When Al-site Hf neighboring Al-site Ca (HfAl–CaAl) in 2H-aluminum nitride (charge -1, spin 1/2, about C1 symmetry, nucleus: Al with 4 N at 1.89 to 1.92 Å, 2.99 Å from the atom with the most spin) is calculated with HSE06 (remark: the isotropic part lacks core polarization), the smallest-magnitude principal value of the ²⁷Al hyperfine tensor is 6.85 MHz, the aluminum-27 A-tensor principal value ranked second by magnitude is 6.88 MHz and the principal ²⁷Al hyperfine coupling of largest magnitude is 28.3 MHz.

When Mg on Al's site next to Si on Al's site in theta-Al2O3 [C2/m] (charge -1, spin 1/2, on the Al site with 4 O at a mean 1.77 Å and the Al site with 6 O at a mean 1.93 Å, about C1 symmetry, nucleus: Al with 6 O at 1.86 to 2.00 Å, 3.27 Å from the atom with the most spin) is calculated with HSE06 (remark: this charge is never the stable one; the isotropic part lacks core polarization), the smallest-magnitude principal value of the ²⁷Al hyperfine tensor is 45.7 MHz, the aluminum-27 A-tensor principal value ranked second by magnitude is 45.7 MHz and the principal ²⁷Al hyperfine coupling of largest magnitude is 52.3 MHz.